With HSE06 hybrid DFT, we obtain for Sr2NbMoO6 (I4/m) a theoretical Eg^dir of 1.72 eV and a density of 5.92 g/cm^3.
Calculations on Ag1 P2 Se6 Tm1 (P-31c) with G0W0@r2SCAN (remark: 4f levels left out) yield a smallest direct energy gap from single-shot GW with r²SCAN orbitals and eigenvalues of 2.90 eV and a minimum direct gap minus fundamental gap from G0W0 on top of r2SCAN of 0.11 eV.
With r2SCAN+rVV10, we obtain for Au2 Th1 (P6/mmm) a net magnetic moment μ of 0.00 μ_B/atom.
With r2SCAN meta-GGA, we obtain for Au1 I1 Te2 (Pmma) a density of 7.52 g/cm^3, a decomposition energy (negative if stable) of 6 meV/atom, an E_coh of 2.43 eV/atom and a N(EF) of 0.09 per eV per atom.
Calculations on Cu1 K1 Se4 Y2 (Cmcm) with r2SCAN meta-GGA yield a volume of 25.6 Å^3/atom.
Calculations on Be1 Cl4 Cr1 (I4/mcm) with r2SCAN+U+rVV10 yield a maximum local magnetic moment of 3.40 μB, a μ0M of 0.00 T and an energy advantage of parallel spin alignment over the best alternative arrangement of -3 meV per magnetic atom.
Calculations on L21 Fe₂TaGa (no spin) with r2SCAN meta-GGA yield a formation energy per atom of -0.14 eV/atom.
Calculations on KRh2Te2 (I4/mmm) with r2SCAN+rVV10 yield a formation energy per atom of -0.51 eV/atom.
With DFT (PBE), we obtain for ZnBeS2 (Pmc21) a formation energy per atom of -0.92 eV/atom.
With r2SCAN meta-GGA, we obtain for Ca1 P2 Rh1 Ru1 (P4/nmm) a compression modulus of 114 GPa.
Calculations on Bi2MnO3F3 (P21) with r2SCAN+rVV10 yield a density of 8.00 g/cm^3.
Calculations on Mg1 Tl1 Y1 (P6₃mc) with r2SCAN meta-GGA yield a shear modulus of 43 GPa and a Young's modulus (Y) of 102 GPa.
Calculations on Nb1 O4 Sc1 (P4/nbm) with r2SCAN+U yield a density of 5.19 g/cm^3.
With HSE06 hybrid DFT, we obtain for Al1 F6 Sc1 (Fm-3m) a theoretical E_gap of 9.22 eV.
With DFT (PBE), we obtain for Be3 Mo1 (R-3m) a volume of 9.7 Å^3/atom.
With r2SCAN+rVV10, we obtain for Ge2SeS (R3m) a density of 4.90 g/cm^3, a decomposition energy (negative if stable) of 81 meV/atom and an E_coh of 3.66 eV/atom.